Computed values

Q: What does PBE give for Sr2ScTaO6 (Pmm2)?
A: The mass density is 6.035 g/cc, the average nearest-neighbour interatomic distance is 2.134 Å, the a-axis lattice constant is 4.069 Å, the b is 8.229 Å, the lattice parameter c is 4.085 Å and the mean distance between the strontium site and the 12 closest atoms is 2.903 Å.

Q: What does PBE+D3(BJ) give for hexagonal NbWS2Se2 (P-6m2)?
A: The mass density is 7.189 g/cc, the average nearest-neighbour interatomic distance is 2.501 Å, the a-axis lattice constant is 3.275 Å, the lattice parameter c is 12.41 Å and the mean distance between the niobium site and the 6 closest atoms is 2.568 Å.

Q: What does PBEsol give for TaGeSi (P4mm)?
A: The mass density is 10.29 g/cc, the average nearest-neighbour interatomic distance is 2.705 Å, the a-axis lattice constant is 3.306 Å, the lattice parameter c is 16.63 Å and the mean distance between the tantalum site and the 10 closest atoms is 2.727 Å.

Task: estimate the PBE result for hexagonal Cu2NiTe3 (P-6m2).
Answer: mass density 6.340 g/cc, average nearest-neighbour interatomic distance 2.527 Å, a-axis lattice constant 4.276 Å, lattice parameter c 18.81 Å and mean first-shell distance at the Te site 2.592 Å

Q: What does PBE give for rhombohedral PbGeSi4N8 (R3m)?
A: The mass density is 6.029 g/cc, the average nearest-neighbour interatomic distance is 1.894 Å, the a-axis lattice constant is 5.744 Å, the lattice parameter c is 14.58 Å and the mean distance between the lead site and the 6 closest atoms is 2.163 Å.

Task: estimate the PBEsol result for Cu2AlBC2 (P-6m2).
Answer: mass density 5.279 g/cc, average nearest-neighbour interatomic distance 1.999 Å, a-axis lattice constant 3.101 Å, lattice parameter c 7.136 Å and mean distance between the copper site and the 18 closest atoms 2.720 Å

Task: estimate the PBE result for monoclinic HfGeO4 (P2_1/c).
Answer: mass density 7.798 g/cc, average nearest-neighbour interatomic distance 1.943 Å, a-axis lattice constant 5.560 Å, b 4.683 Å, lattice parameter c 5.555 Å and lattice parameter β (conventional cell) 111.9 degrees

Task: estimate the PBEsol result for rhombohedral SnPb3Te4 (R3m).
Answer: mass density 7.896 g/cc, average nearest-neighbour interatomic distance 3.184 Å, a-axis lattice constant 9.061 Å, lattice parameter c 11.10 Å and mean distance between the lead site and the 6 closest atoms 3.204 Å

Q: What does PBEsol give for cubic TbAg2Ga (Fm-3m) ([001] axis strained uniaxially by -2.4%)?
A: The mass density is 9.662 g/cc, the average nearest-neighbour interatomic distance is 2.917 Å, the shortest bond length from Ga to its first coordination sphere is 2.917 Å, the longest center-to-vertex distance in the Ga coordination polyhedron is 2.917 Å and the ⟨ε_⊥⟩ is 1.112 %.

Q: What does PBE give for rhombohedral InP (R-3m)?
A: The mass density is 4.537 g/cc, the average nearest-neighbour interatomic distance is 2.413 Å, the a-axis lattice constant is 4.199 Å, the lattice parameter c is 20.96 Å and the mean distance between the indium site and the 4 closest atoms is 2.667 Å.
Measurements on InP (cubic, F-43m) find a density of 4.79 g/cm³.

Task: estimate the PBEsol result for tetragonal Sr2GaTaO6 (P4/mcc).
Answer: mass density 7.069 g/cc, average nearest-neighbour interatomic distance 2.098 Å, a-axis lattice constant 5.542 Å and lattice parameter c 7.985 Å

Task: estimate the PBE result for cubic Li3In (Fm-3m) ([110] axis strained uniaxially by -1.5%).
Answer: mass density 3.087 g/cc, average nearest-neighbour interatomic distance 2.862 Å, shortest bond length from In to its first coordination sphere 2.866 Å, longest center-to-vertex distance in the In coordination polyhedron 2.880 Å and ⟨ε_⊥⟩ 0.480 %

Task: estimate the rev-vdW-DF2 result for rhombohedral PbZnO2 (R-3m).
Answer: mass density 7.848 g/cc, average nearest-neighbour interatomic distance 2.160 Å, a-axis lattice constant 3.579 Å, lattice parameter c 34.86 Å and mean distance between the lead site and the 4 closest atoms 2.319 Å

Q: What does PBEsol give for tetragonal Ba2ZrSnS6 (P4/mmm)?
A: The mass density is 4.524 g/cc, the average nearest-neighbour interatomic distance is 2.694 Å, the a-axis lattice constant is 4.997 Å, the lattice parameter c is 9.953 Å and the mean distance between the sulfur site and the 2 closest atoms is 2.495 Å.

Task: estimate the PBEsol result for HfTa3N4 (R-3m).
Answer: mass density 15.11 g/cc, average nearest-neighbour interatomic distance 2.195 Å, a-axis lattice constant 3.114 Å, lattice parameter c 30.53 Å and mean distance between the tantalum site and the 6 closest atoms 2.195 Å

Task: estimate the PBEsol result for VNbO4 (I-4m2).
Answer: mass density 4.811 g/cc, average nearest-neighbour interatomic distance 1.969 Å, a-axis lattice constant 3.856 Å, lattice parameter c 9.647 Å and shortest interatomic distance involving V 1.971 Å

Task: estimate the PBEsol result for BaBiO3 (Pm-3m) (started as Pm-3m).
Answer: mass density 7.878 g/cc, average nearest-neighbour interatomic distance 2.363 Å, a-axis lattice constant 4.364 Å and shortest interatomic distance involving Bi 2.182 Å
Experimentally, BaBiO3 (orthorhombic) has a density of 7.88 g/cm³.

Task: estimate the PBEsol result for orthorhombic Co2PtPd2Ni3 (Pmm2).
Answer: mass density 11.96 g/cc, average nearest-neighbour interatomic distance 2.532 Å, a-axis lattice constant 3.597 Å, b 3.687 Å, lattice parameter c 7.347 Å and mean distance between the cobalt site and the 12 closest atoms 2.583 Å

Task: estimate the PBEsol result for tetragonal TiGeO4 (P-42_1m).
Answer: mass density 5.128 g/cc, average nearest-neighbour interatomic distance 1.909 Å, a-axis lattice constant 4.503 Å, lattice parameter c 5.893 Å and mean distance between the titanium site and the 6 closest atoms 1.955 Å

Task: estimate the PBE result for InBNSb (R3m).
Answer: mass density 6.094 g/cc, average nearest-neighbour interatomic distance 1.903 Å, a-axis lattice constant 3.669 Å, lattice parameter c 18.33 Å and mean distance between the antimony site and the 3 closest atoms 2.319 Å

Q: What does PBE give for orthorhombic In4AlSb5 (Imm2)?
A: The mass density is 5.178 g/cc, the average nearest-neighbour interatomic distance is 2.801 Å, the a-axis lattice constant is 4.635 Å, the b is 23.16 Å, the lattice parameter c is 6.544 Å and the mean distance between the indium site and the 4 closest atoms is 2.865 Å.

Q: What does PBEsol give for TiIn (P4/mmm)?
A: The mass density is 7.332 g/cc, the average nearest-neighbour interatomic distance is 2.961 Å, the a-axis lattice constant is 2.961 Å, the lattice parameter c is 4.202 Å and the mean distance between the indium site and the 12 closest atoms is 2.965 Å.

Q: What does PBE+D3(BJ) give for rhombohedral SnSSe (R3m)?
A: The mass density is 5.626 g/cc, the average nearest-neighbour interatomic distance is 2.711 Å, the a-axis lattice constant is 3.729 Å, the lattice parameter c is 16.89 Å and the mean distance between the tin site and the 6 closest atoms is 2.727 Å.

Task: estimate the PBEsol result for rock-salt CaTe (Fm-3m) (+1% uniaxial strain along [001]).
Answer: mass density 4.422 g/cc, average nearest-neighbour interatomic distance 3.146 Å, shortest bond length from Ca to its first coordination sphere 3.146 Å, longest center-to-vertex distance in the Ca coordination polyhedron 3.181 Å and ⟨ε_⊥⟩ -0.128 %
Experiment gives unstrained CaTe (B1, Fm-3m) a density of 4.33 g/cm³.

Task: estimate the PBE result for hexagonal Be2GaN2Cl (P-6m2).
Answer: mass density 4.130 g/cc, average nearest-neighbour interatomic distance 1.915 Å, a-axis lattice constant 2.945 Å, lattice parameter c 8.094 Å and mean distance between the gallium site and the 6 closest atoms 2.192 Å

Task: estimate the PBE result for monoclinic CdMn2ZnSe4 (Pm) (remark: not the ground state).
Answer: mass density 4.783 g/cc, average nearest-neighbour interatomic distance 2.539 Å, a-axis lattice constant 7.246 Å, b 4.201 Å, lattice parameter c 7.312 Å and lattice parameter β (conventional cell) 109.7 degrees

Task: estimate the r²SCAN result for Sb (P4/mmm).
Answer: mass density 6.873 g/cc, average nearest-neighbour interatomic distance 3.069 Å, a-axis lattice constant 3.096 Å, lattice parameter c 3.069 Å and shortest interatomic distance involving Sb 3.069 Å
Measurements on Sb (hexagonal, R-3m) find a density of 6.69 g/cm³ (293 K).

Task: estimate the PBE result for In (Fm-3m).
Answer: mass density 6.943 g/cc, average nearest-neighbour interatomic distance 3.386 Å, a-axis lattice constant 4.789 Å and shortest interatomic distance involving In 3.386 Å
Measurements on In (distorted fcc, I4/mmm) find a density of 7.3 g/cm³.

Task: estimate the PBE result for MgPbC2N4 (C2/m).
Answer: mass density 4.553 g/cc, average nearest-neighbour interatomic distance 1.530 Å, a-axis lattice constant 10.01 Å, b 3.559 Å, lattice parameter c 6.513 Å and lattice parameter β (conventional cell) 101.6 degrees

Q: What does PBEsol give for hexagonal Mo (P6_3/mmc)?
A: The mass density is 10.21 g/cc, the average nearest-neighbour interatomic distance is 2.730 Å, the a-axis lattice constant is 2.730 Å, the lattice parameter c is 4.837 Å and the mean distance between the molybdenum site and the 12 closest atoms is 2.809 Å.
Measurements on Mo (cubic, Im-3m) find a density of 10.2 g/cm³.

Task: estimate the PBE+D3(BJ) result for trigonal Cd2AsBr (P3m1).
Answer: mass density 5.094 g/cc, average nearest-neighbour interatomic distance 2.643 Å, a-axis lattice constant 4.468 Å, lattice parameter c 7.158 Å and mean distance between the bromine site and the 3 closest atoms 2.889 Å

Task: estimate the PBEsol result for L12 Ni3Ge (Pm-3m).
Answer: mass density 9.422 g/cc, average nearest-neighbour interatomic distance 2.493 Å, a-axis lattice constant 3.526 Å and mean distance between the germanium site and the 12 closest atoms 2.493 Å
Measurements on it find a = 3.57 Å (ordered Cu3Au type).